{"compound": "(CH3)3CNH2 on CH2CHCH2-precovered Mo(110) (2.7 CH2CHCH2/nm²)", "system": "slab area 1.12 × 10⁻¹⁴ cm² per cell", "method": "rev-vdW-DF2", "net QTAIM charge on the adsorbate [e]": -0.01, "Δφ on adsorption [eV]": -0.63, "wavenumber of the stiffest harmonic adsorbate mode [1/cm]": 3365}